Computed values

[r2SCAN+U] Al₂CrO₅ in C2/c, #15: ∂Eg/∂p = 0.3 meV/GPa, theoretical band-gap deformation potential dE_g/d ln V = -0.06 eV, theoretical aV (lowest direct gap) = -0.30 eV, log-log slope of magnetic moment versus volume = 0.57, bulk modulus of elasticity = 230 GPa
[r2SCAN+rVV10] BaCa₂S₃ in P-3m1, #164: ∂Eg/∂p = -42.0 meV/GPa, theoretical band-gap deformation potential dE_g/d ln V = 2.35 eV, theoretical aV (lowest direct gap) = 2.14 eV, bulk modulus of elasticity = 56.0 GPa
[DFT-r2SCAN] ThNF in R-3m, #166: ∂Eg/∂p = -0.8 meV/GPa, theoretical band-gap deformation potential dE_g/d ln V = 0.11 eV, theoretical aV (lowest direct gap) = 0.11 eV, bulk modulus of elasticity = 146 GPa
[r2SCAN+rVV10] MgInAlSe₄ in I-4, #82: ∂Eg/∂p = 96.8 meV/GPa, theoretical band-gap deformation potential dE_g/d ln V = -3.46 eV, theoretical aV (lowest direct gap) = -2.21 eV, bulk modulus of elasticity = 35.7 GPa
[r2SCAN+rVV10] C12H8Eu2N4O14 in C2/c: ∂Eg/∂p = 26.5 meV/GPa, theoretical band-gap deformation potential dE_g/d ln V = -0.68 eV, theoretical aV (lowest direct gap) = -0.65 eV, log-log slope of magnetic moment versus volume = 0.05, bulk modulus of elasticity = 25.5 GPa
[r2SCAN+rVV10] MgH₂P₂O₆·4H₂O in P-1, #2: ∂Eg/∂p = 70.3 meV/GPa, theoretical band-gap deformation potential dE_g/d ln V = -2.47 eV, bulk modulus of elasticity = 35.1 GPa
[r2SCAN+U] ZnMnTeO₆ in P-31c, #163: ∂Eg/∂p = 13.1 meV/GPa, theoretical band-gap deformation potential dE_g/d ln V = -1.87 eV, theoretical aV (lowest direct gap) = -1.83 eV, log-log slope of magnetic moment versus volume = 0.29, bulk modulus of elasticity = 143 GPa
[r2SCAN+rVV10] Mg₅MnSb₄ in P3m1, #156: ∂Eg/∂p = -23.1 meV/GPa, theoretical band-gap deformation potential dE_g/d ln V = 1.12 eV, theoretical aV (lowest direct gap) = -1.00 eV, log-log slope of magnetic moment versus volume = 0.16, bulk modulus of elasticity = 48.3 GPa